First-principles data

## amorphous ZrO2 on amorphous SiO2, O atom (bonded to 2 Si at 1.62 to 1.63 Å and 1 Zr at 2.73 Å; 3.8 Å from the defect's centre; 0.7 Å into the amorphous SiO2 from the interface) at interstitial H (charge -1; 0.4 Å into the amorphous SiO2 from the interface) in a stack
hybrid DFT (HSE06) results
remark: one small model of the interface; includes a wider rearrangement of the stack
IAO atomic charge of oxygen in the electronic ground state: -0.92 e

## amorphous Al2O3 on bixbyite In2O3(001), O atom (bonded to 1 Mg at 2.10 Å and 3 In at 2.10 to 2.23 Å; bonded to the added Mg; 2.4 Å into the bixbyite In2O3 from the interface) at Mg on In's site with added H (charge 0; 3.8 Å into the bixbyite In2O3 from the interface) in a stack
hybrid DFT (HSE06) results
remark: one small model of the interface
IAO atomic charge of oxygen in the electronic ground state: -0.94 e

## HfO2 on Ge(001), O atom (bonded to 1 Ge at 1.73 Å and 1 Hf at 2.00 Å with an angle of 171°; 3.7 Å from the defect's centre; 0.8 Å into the amorphous HfO2 from the interface) at a Ge dangling bond (backed by three Ge) (charge -1; 0.2 Å into the Ge from the interface) in a stack
hybrid DFT (HSE06) results
remark: one small model of the interface
IAO atomic charge of oxygen in the electronic ground state: -0.81 e

## amorphous HfO2 film on amorphous In3GaZn2O8, added O atom (bonded to 3 Hf at 2.13 to 2.23 Å; 2.8 Å into the amorphous HfO2 from the interface) at interstitial O (charge 0; 2.8 Å into the amorphous HfO2 from the interface) in a stack
hybrid DFT (HSE06) results
remark: one small model of the interface; includes a wider rearrangement of the stack; atoms move off their sites
IAO atomic charge of oxygen in the electronic ground state: -0.83 e